{"compound": "BeZnSeTe", "space_group": "Pmm2", "system": "+3.6% uniaxial strain along [001], other dimensions held", "method": "SCAN", "energy relative to the unstrained cell [meV/atom]": 7.755, "uniaxial stress, positive in tension [GPa]": 3.392}